DFT results

* tetragonal Zr10MoBi5 (I422): DFT-r2SCAN 4d orbital population per Zr atom (occupied states) 3.2, Zr 4d-band center vs. EF (occupied states) -1.63 eV, 4d orbital population per Mo atom (occupied states) 5.3, Mo 4d-band center vs. EF (occupied states) -1.90 eV, 6s orbital population per Bi atom (occupied states) 1.6, Bi 6s-band center vs. EF (occupied states) -11.79 eV